Ta in place of one Al atom in the top plane of the Al-terminated NiAl(100) surface
functional: r²SCAN+rVV10 on rescaled rev-vdW-DF2 geometries
remark: the same calculation in rev-vdW-DF2 missed its lab check on pure metals; the clean slab may be magnetic
substitution energy (Ta taken from solid Ta, Al returned to solid Al): 1.65 eV

bare W(110), C atom (bonded to 3 H and N; one of 9 alike) of intact adsorbed Ta(NMe2)5, coverage 0.88 per nm²
functional: r²SCAN on r²SCAN+rVV10 geometries
remark: partly dissociated, with a bond stretched by over 18%; at best metastable, as a reacted form is lower
Bader charge of C (ground state): 0.25 e
Bader charge of C (with the core hole, counting its charge): -0.82 e
adsorbate's gain of Bader electrons with the core hole (which overstates the charge transfer): 0.63
range of the initial-state C 1s shifts over the like atoms (highest less lowest): 0.58 eV

amorphous In-Ga-Zn oxide (In:Ga:Zn = 5:1:3), O atom (bonded to 1 In, 1 Ga and 1 Zn; 3.99 Å from the defect) at interstitial H (charge +1; as a hydroxyl; nearest metals Zn at 2.3 Å, Zn at 2.4 Å, Zn at 2.6 Å, In at 2.8 Å and Zn at 3.0 Å)
functional: HSE06 on r²SCAN geometries
remark: such values missed their lab check; a learned potential made the glass
quadrupole coupling C_Q of ¹⁷O: 5.97 MHz

HZO (HfZrO4) (#7), Ga on the Hf site next to Y on the Zr site, polar orthorhombic phase, Hf and Zr in alternate (001) planes, charge -1, spin 1/2, about C1 symmetry, nucleus: Ga with 6 O at 1.98 to 2.06 Å, part of the defect, 2.0 Å from the atom with the most spin
functional: hybrid DFT (HSE06)
remark: this charge is never the stable one
quadrupole coupling eQVzz/h of ⁶⁹Ga: 12.0 MHz
field-gradient asymmetry η: 0.53
net spin on the atom (in its Voronoi cell): -0.009 electrons
net s spin on the atom (in its PAW sphere): -0.005 electrons
net p spin on the atom (in its PAW sphere): -0.007 electrons

structurally amorphous Al3V, melt-quenched, aligned starting moments
functional: DFT-PBEsol
remark: a learned potential made the glass
density: 3.53 g/cm³
volume change from the I4/mmm crystal with as many atoms (uncertain by 0.5 points or more): 7.6 %

BaTiO3 in the perovskite structure with 2 Na and 2 Ta substituting for Ba and Ti, respectively, per 8 f.u., single SQS, zero stress, space group Cm, pseudocubic a ≤ b ≤ c
functional: DFT-PBEsol
remark: the same calculation in PBEsol on the r2SCAN+rVV10 structure missed its lab check
optical permittivity along a: 5.81
optical permittivity along b: 5.81
optical permittivity along c: 5.54

A-lanthanum oxide, Sr on the La site, total magnetic moment 2 μB for q = +1 and 1 μB for q = 0
functional: hybrid DFT (HSE06)
remark: the same atoms are lower as another defect; the host also self-traps holes; from an extrapolated curve; such barriers missed their lab check, and real ones can be far lower
classical capture barrier from the configuration-coordinate curves (hole capture at charge 0): 0.09 eV
Marcus capture barrier (hole capture at charge 0): 0.10 eV

thermal ALD of CuAl2 on Al/Cu-terminated θ-CuAl2(101) from [Cu(Me-amd)]2, then AlCl3, then H2, doses: 10 Pa for 2 s then 100 Pa for 10 s then 100 Pa for 10 s, with 5 s purges, Me-amd: N,N'-dimethylacetamidinate
functional: a mean-field microkinetic model on RPBE//rev-vdW-DF2 (worse than guessing on published processes)
remark: this model missed its lab check; growth from the precursor alone may be false; the precursor already loosens a ligand as it lands; the model has no sink for the precursor's carbon, so any that stays limits growth; saturation is unsure, as dense layers rebuild the surface; self-limited growth, off the film's composition, with solid C favoured
net Al growth per cycle (200 °C): 0.00 atoms/nm²
net Cu growth per cycle (200 °C): 0.15 atoms/nm²

Ge at the Σ5 (210)[001] symmetric tilt grain boundary in fcc Rh, substituting for Rh 1.2 Å from the boundary plane, one solute atom per 0.81 nm²
functional: DFT (r2SCAN)
remark: this method missed its lab check
segregation energy from a substitutional site in bulk Rh (negative if bound): -0.84 eV

Ni3Si (Pm-3m), Be on Ni's site
functional: DFT (r2SCAN)
Bader charge of Be: 1.55 e
magnetic moment of Be: 0 μB
relaxation volume: -2.0 Å³
shortest Be-Ni distance: 2.37 Å
shortest Be-Si distance: 2.52 Å

indium gallium oxide (amorphous, 1 In per 2 Ga), O atom (bonded to 1 In and 2 Ga; 3.06 Å from the defect) at interstitial H (charge +1; as a hydroxyl; nearest metals Ga at 2.2 Å, Ga at 2.4 Å, Ga at 2.7 Å, Ga at 2.7 Å and Ga at 2.8 Å)
functional: LAK on r²SCAN geometries
remark: such values missed their lab check; a learned potential made the glass; includes a lasting rearrangement of the glass
quadrupole coupling C_Q of ¹⁷O: 4.77 MHz

amorphous In-Ga-Zn-O (In:Ga:Zn = 2:1:2), O atom (bonded to 2 In and 1 Zn; 2.52 Å from the defect) at an O vacancy holding one H (charge -1; as H on metal; the missing O was bonded to 3 In and 1 Ga; nearest metals Ga at 1.8 Å, In at 2.2 Å, In at 2.4 Å, In at 2.5 Å and Ga at 3.4 Å)
functional: DFT (r2SCAN)
remark: such values missed their lab check; a learned potential made the glass; it may ionize in a larger cell; metals trap two of the electrons, and in HSE06 such forms are almost never as stable as charge +1
quadrupole coupling C_Q of ¹⁷O: 4.36 MHz
field-gradient asymmetry η: 0.07

dimolybdenum carbide (Mo2C) (#60), O hopping between interstitial positions
functional: RPBE on rescaled r²SCAN geometries
remark: not checked against measurements; the lowest interstitial has a host atom off its site, which may take a high barrier to reach; in the undisturbed crystal it would dissolve less, bind to vacancies more strongly and perhaps move faster; reaching this path from the most stable site may cost more
migration barrier for diffusion along [001] (without zero-point energy): 0.83 eV
migration barrier for diffusion along [001] (with zero-point energy from r2SCAN): 0.78 eV

short-circuited Ru(0001)/wurtzite Al0.67Sc0.33N(0001)/Ru(0001) capacitor, 8 cation planes thick, ordered alloy with zigzag chains of the rarer cation, hcp Ru strained to fit the film, abrupt single-domain model, with 2/3 N added for each outermost cation at its top interface, polarized away from the top interface
functional: RPBE on r²SCAN+rVV10 geometries
remark: not checked against measurements
out-of-plane electric field in the film (negative if it opposes the polarization): -4.3 MV/cm

single As vacancy near where HfO2 meets the Ga-terminated (001) face of GaAs, d = 4.7 Å from interface 1 on the GaAs side, upper GaAs (001) face with cation termination contacting HfO2, 4×Ga coordination
functional: HISS
remark: one site in one model; the defect moves or rebonds away from this site; not converged with the cell's size; the same calculation in HSE06 missed its lab check
transition level above valence band of GaAs (-1/-3): 1.19 eV

Mg occupying an interfacial Si site in the coincidence-matched Si-terminated CoSi2(111)/N-terminated WC-type TaN(0001) heterostructure, area per solute 0.86 nm², supercell with 7:12 surface cells, rotation angle 10.9°, in-plane strains in TaN of -2.2% and -2.2%
functional: DFT (r2SCAN)
remark: this method missed its lab check; an idealized interface, with no sites tried inside the TaN; a lower structure may exist; the clean interface may be only metastable; the conductor would break within itself first; the fracture surfaces are metastable
Rice-Wang change in the work of separation per solute atom (negative if embrittling) (solute on the CoSi2 fracture surface): 0.29 eV
change in the work of separation per area (solute on the CoSi2 fracture surface): 0.05 J/m²

wurtzite gallium nitride (#186), B on the Ga site next to Ca on the Ga site, charge 0, spin 1/2, about Cs symmetry, nucleus: Ga with 4 N at 1.95 Å, 3.46 Å from the atom with the most spin
functional: DD-PBE0 on HSE06 geometries
quadrupole coupling eQVzz/h of ⁶⁹Ga: 1.32 MHz
net spin on the atom (in its Voronoi cell): -0.002 electrons

isolated Mg adatom on the clean (010) surface of NiSi (space group Pnma, shortest axis b)
functional: transition-state theory on r²SCAN+rVV10
remark: this method missed its lab check on barriers; probably depends on the cell's size; the thin slab distorts; the surface is metastable, as it has a lower form
rate per path of hopping in the easiest direction (25 °C): 790 s⁻¹
rate per path of hopping in the easiest direction (100 °C): 72000 s⁻¹
rate per path of hopping in the easiest direction (250 °C): 1.2e+07 s⁻¹
rate per path of hopping in the easiest direction (400 °C): 2.1e+08 s⁻¹

gas-phase protonolysis Si(CH3)2(N(CH3)2)(NH2) + NH3 → Si(CH3)(N(CH3)2)(NH2)2 + CH4
functional: CCSD(T)//ωB97X-D3(BJ)
reaction enthalpy at 298 K: -69.5 kJ/mol

amorphous In-Ga-Zn-O (In:Ga:Zn = 1:4:1), Ga atom (neighbours O at 1.89, 1.93, 1.98, 1.99 and 2.00 Å; nearest metal Ga at 2.86 Å; 2.42 Å from the defect) at interstitial H (charge +1; as a hydroxyl; nearest metals Ga at 2.4 Å, In at 2.8 Å, Ga at 2.8 Å, Ga at 3.0 Å and In at 3.1 Å)
functional: LAK ΔSCF on r²SCAN geometries
remark: not checked against measurements; a learned potential made the glass; without the cell's charged background, about 0.2 eV higher per unit of positive charge
core-level Ga 2p binding-energy shift (relative to its element's mean in the defect-free film): 0.27 eV

one N atom replacing one O atom in amorphous In-Ga oxide (In:Ga atomic ratio 1:5)
functional: HISS
remark: a learned potential made the glass; not checked against measurements, and a related check on crystals missed
standard deviation over sites of the reaction energy of filling the O vacancy (from ½N2, charge 0 when empty and -1 when filled, Fermi level at the conduction band minimum): 0.67 eV

clean Ge(001)-(2×1) apart from the reaction site, reaction NH2* → NH* + H* (decomposition of an adsorbed fragment; the group's H moves to a surface Ge atom that is two bonds from its site, and its N atom bonds to a surface Ge atom that is bonded to its site) at neighbouring atoms of two dimers in one row (Ge-NH2 and Ge-H), cell cross-section 2.56 nm² parallel to the surface
functional: transition-state theory on rev-vdW-DF2//r²SCAN+rVV10
remark: r2SCAN+rVV10 missed its lab check on barriers; a spin crossing wasn't calculated; a state with two lone dangling bonds may have a lower, spin-polarized form; may be too high, as neighbouring dimers tilt alike at a saddle
log10 of the rate constant of crossing the barrier in s⁻¹ (300 °C): -2.5
log10 of the rate constant of crossing the barrier in s⁻¹ (400 °C): -0.3
log10 of the rate constant of crossing the barrier in s⁻¹ (500 °C): 1.3

the gas-phase dissociative ionization e⁻ + SiI(NMe2)3 → SiI(NMe2)2 + NMe2⁺ (rearranged) + 2 e⁻
functional: B2GP-PLYP-D3(BJ)//ωB97X-D3(BJ)
remark: not checked against measurements
thermochemical threshold energy at 0 K: 9.81 eV

amorphous SiO2 with 4.1 F per nm², etch step (*O)2SiF2 + CF3(g) → (*O)SiF2• + *OCF3 (CF3• breaking the Si-O back bond, from the O side; once the site has reacted with 1 HF), at a site where one Si atom starts bonded to F at 1.56, F at 1.57, O at 1.60, O at 1.60 Å, 1.45 nm² cell
functional: transition-state theory on ωB97M-V//r²SCAN+rVV10
remark: r2SCAN+rVV10 missed its lab check on barriers; a structure isn't fully relaxed; one patch of a glass that a learned potential made; one site of one small amorphous model; semilocal DFT tends to lower or remove radicals' barriers; the surface is metastable, as it has a lower form
log10 of the rate of crossing the barrier in s⁻¹ (from the gas at 1 Torr, per free site, 25 °C): -56.0
log10 of the rate of crossing the barrier in s⁻¹ (from the gas at 1 Torr, per free site, 250 °C): -31.3
log10 of the rate of crossing the barrier in s⁻¹ (from the gas at 1 Torr, per free site, 600 °C): -17.9

wurtzite CdSe (P63mc) with I on 6.25% of the Se sites (1.1×10²¹ cm⁻³), periodic array of neutral dopants, at the undoped r2SCAN+rVV10 lattice, no spin-orbit coupling
functional: HSE06 on r²SCAN geometries
remark: not checked against measurements
Fermi level above the conduction band edge (undoped host with as many electrons in jellium): 1.591 eV

amorphous In-Ga oxide (In:Ga = 3:1), O atom (bonded to 3 In and 1 Ga; 3.88 Å from the defect) at interstitial H (charge -1; as a hydroxyl; nearest metals Ga at 2.7 Å, Ga at 2.7 Å, In at 2.8 Å, In at 2.8 Å and Ga at 3.2 Å)
functional: HSE06 on r²SCAN geometries
remark: such values missed their lab check; a learned potential made the glass; metals trap two of the electrons, and in HSE06 such forms are almost never as stable as charge +1; includes a lasting rearrangement of the glass
quadrupole coupling C_Q of ¹⁷O: 2.57 MHz

NbN (P-6m2), Mn migration by the vacancy mechanism, on Nb's site, paired with a vacancy of Nb, rich limits set by the pure elements or spontaneous vacancies, ignoring other compounds
functional: DFT (r2SCAN)
remark: this method missed its lab check; diffusion in real samples may be far faster
activation energy of diffusion with equilibrium vacancies (Nb-rich): 6.02 eV
activation energy of diffusion with equilibrium vacancies (N-rich): 3.37 eV

4H-silicon carbide, Al on the Si site next to interstitial C, most stable geometry for each charge state
functional: hybrid DFT (HSE06)
remark: not checked against measurements
change in formation energy at a hydrostatic volume change of -1.5% (charge 0): 306 meV
change in formation energy at a hydrostatic volume change of +1.5% (charge 0): -299 meV
change in formation energy at -2% biaxial strain in the (001) plane (charge 0): 872 meV
change in formation energy at +2% biaxial strain in the (001) plane (charge 0): -874 meV
change in formation energy at -1% strain under uniaxial stress along [100] in the most favourable orientation (charge 0): 105 meV
change in formation energy at +1% strain under uniaxial stress along [100] in the most favourable orientation (charge 0): -297 meV

gas-phase RuOF4 + Al(C2H5)3 ligand-exchange product complex before dissociation into RuO(C2H5)F3 and Al(C2H5)2F, spin-zero state
functional: r²SCAN-D4//ωB97X-D3(BJ)
remark: not checked against measurements
enthalpy at 298 K relative to the separated reactants: -347.6 kJ/mol

gallium zinc oxide (amorphous, 2 Ga per 1 Zn), Zn atom (bonded to 4 O; 3.03 Å from the defect) at interstitial H (charge +1; as a hydroxyl; nearest metals Zn at 2.3 Å, Ga at 2.4 Å, Ga at 2.9 Å, Zn at 3.0 Å and Ga at 3.1 Å)
functional: LAK on r²SCAN geometries
remark: such values missed their lab check; a learned potential made the glass; includes a lasting rearrangement of the glass
quadrupole coupling C_Q of ⁶⁷Zn: -25.6 MHz

Ni2Al3 (#164), vacancy-mediated Sn diffusion, from Sn_Ni plus V_Ni, ground-state pair has Sn moved to the Al sublattice, rich-limit chemical potentials from the elements or vanishing vacancy formation energy, competing compounds neglected
functional: PBEsol on r²SCAN geometries
remark: the same calculation in r2SCAN missed its lab check; an upper bound; diffusion in real samples may be far faster
activation energy of diffusion with equilibrium vacancies (Ni-rich): 3.46 eV
activation energy of diffusion with equilibrium vacancies (Al-rich): 1.91 eV

gas-phase dissociative ionization e⁻ + LaCp2(SiH3) → LaCp2 + SiH3⁺ + 2 e⁻
functional: r²SCAN-D4//ωB97X-D3(BJ)
remark: not checked against measurements
thermochemical threshold energy at 0 K: 10.71 eV